formula, space group, case, theory, remark, result
diffusion of the interstitial O along the (211) twin boundary in C11b WSi2, -, -, RPBE, not checked against measurements, segregation energy from the same defect in bulk WSi2 (negative if bound) -2.12 eV
Ti in place of one Si atom 3.5 Å below the Ni-terminated δ-Ni2Si(100) surface, -, axes b < a < c, rev-vdW-DF2, -, height of Ti above the clean surface's top atoms -3.70 Å; displacement of Ti from the lattice site 0.19 Å; distance from Ti to the nearest Ni 2.40 Å; Bader charge of Ti 1.25 e; largest displacement of a host atom 0.20 Å
gas-phase dissociative electron attachment e⁻ + AsPhCl2 → AsPhCl⁻ + Cl, -, -, r²SCAN-D4//ωB97X-D3(BJ), not checked against measurements, thermochemical threshold energy at 0 K 1.51 eV
"aqueous cleavage of the Si-Si bond of SiH-Si at a corner of a ten-atom cage cut from silicon and capped with H, as on a (111) face (a cluster model of silicon) by F⁻", -, "3 further explicit waters, etchant at 1 mol/L, associative path", LC-ωPBE-D3(BJ)/SMD//B3LYP-D4, this method missed its lab check, Gibbs energy of the product complex relative to the separated reactants (25 °C) 17.2 kJ/mol
one N atom replacing one O atom in amorphous In-Ga-Zn oxide (In:Ga:Zn atomic ratio 1:4:1), -, "at an O site originally bonded to Ga at 1.85 Å, Ga at 1.91 Å, Ga at 2.01 Å", HISS, "a learned potential made the glass; not checked against measurements, and a related check on crystals missed; one site in one model", "reaction energy of filling the O vacancy (negative if favourable) (from ½N2, charge 0 when empty and -1 when filled, Fermi level at the conduction band minimum) -0.82 eV; reaction energy of filling the O vacancy (negative if favourable) (from ½N2, charge +2 when empty and -1 when filled, Fermi level at the conduction band minimum) -1.32 eV"
one substitutional arsenic atom on the molybdenum sublattice 1.2 Å below the hexagonal MoSi2(10-11) surface terminated by silicon, -, As relaxes off the site, r²SCAN+rVV10 on rescaled rev-vdW-DF2 geometries, "the same calculation in rev-vdW-DF2 missed its lab check on pure metals; a host atom moved far off its site; metastable, as the impurity lies lower away from the site", "substitution energy (As taken from gaseous AsH3 minus 3/2 H2, Mo returned to solid Mo) 1.09 eV; segregation energy (from the like site 4.6 Å deep, negative if this site is favored) -3.51 eV"
monoclinic indium gallium zinc oxide InGaZnO4, No. 10, "nearest-neighbor Sn_Ga–V_O pair, with its cations ordered, on the O site with 1 Ga + 3 In neighbours at a mean 2.15 Å, net spin 0 μB at charge +3 and 1 μB at charge +2, in a metastable form at charge +2", DD-r²SCAN, one charge is never the lowest (negative U); the pair isn't bound at some charges; from an extrapolated curve; such values missed their lab check, "relaxation energy (charge +2, from the geometry of charge +3) 1.37 eV"
zinc-blende InP, No. 216, Pd_In center, r²SCAN+rVV10 with HSE06 band edges, a charge may not be stable, lowest stable charge -2 e
gas-phase reaction CF3CHO → CF2CO + HF, -, -, ωB97M-V//PBE0-D3(BJ), not checked against measurements, reaction enthalpy at 298 K 194.9 kJ/mol
interstitial hydrogen in amorphous Ga2O3, -, "charge -1, as a hydroxyl whose O is bonded to Ga at 1.85 Å, Ga at 2.01 Å, with the next O 1.61 Å from H", r²SCAN, a learned potential made the glass; this method's wavenumbers just missed their lab check, harmonic O-H stretch wavenumber 2926 cm-1; O-H bond length 1.003 Å; Bader charge of H 0.64 e
polar orthorhombic Hf0.5Zr0.5O2 with Ce substituting for 6.25% of the cations, -, "clamped to the polar phase's (111) plane at +3% biaxial strain, in its own lowest orientation, one quasi-random Hf15Zr15Ce2O64 cell", r²SCAN+rVV10, -, volume per cation site 35.19 Å³; mean in-plane stress (positive if tensile) 8.8 GPa
polar orthorhombic ZrO2 with Ti substituting for 6.25% of the cations, -, "clamped to the polar phase's (001) plane at -2% biaxial strain, in its own lowest orientation, one quasi-random Zr30Ti2O64 cell", PBEsol, not checked against measurements, shortest edge of the pseudocubic cell 4.929 Å; middle edge of the pseudocubic cell 5.144 Å; longest edge of the pseudocubic cell 5.265 Å
"gallium zinc oxide (amorphous, 5 Ga per 1 Zn)", -, "O atom (bonded to 2 Ga and 1 Zn; 3.95 Å from the defect) at interstitial H (charge +1; as a hydroxyl; nearest metals Ga at 2.5 Å, Ga at 2.5 Å, Zn at 2.5 Å, Zn at 2.5 Å and Ga at 2.6 Å)", r²SCAN, "not checked against measurements; a learned potential made the glass; includes a lasting rearrangement of the glass; without the cell's charged background, about 0.2 eV higher per unit of positive charge; with the core hole its sign may differ", initial-state O 1s binding-energy shift (relative to its element's mean in the defect-free film) 0.05 eV; initial-state O 1s binding-energy shift (relative to the same atom without the defect) -0.14 eV
monoclinic (P21/c) ZrO2 with Yb on 6.25% of the cation sites and compensating vacancies on 1.56% of the O sites, -, "stress-free, one quasi-random Zr30Yb2O63 cell", PBEsol, -, mean static permittivity (at fixed strain) 20.2; lowest principal static permittivity (at fixed strain) 16.8; middle principal static permittivity (at fixed strain) 21.1; highest principal static permittivity (at fixed strain) 22.8
the sublimation Zn2(C10H14NO)2(Et)2(s) → Zn2(C10H14NO)2(Et)2(g) (C10H14NO has SMILES Cc1cccc(CC(C)(C)[O-])n1), -, "molecular crystal, space group P1, 1 formula unit per primitive cell", r²SCAN-D4//rev-vdW-DF2, the same calculation in rev-vdW-DF2 missed its lab check on differences between like compounds, static sublimation energy (no vibrations) 155.1 kJ/mol; sublimation enthalpy at 298 K (estimated as the static energy minus 2RT) 150.1 kJ/mol; D4 dispersion part of the static sublimation energy 101.4 kJ/mol
gaseous La(SH)2, -, name: bis(sulfanyl)lanthanum, r²SCAN-D4//ωB97X-D3(BJ), not checked against measurements; a ground state's spin is unsure, adiabatic electron affinity 0.94 eV; anion vertical detachment energy 1.04 eV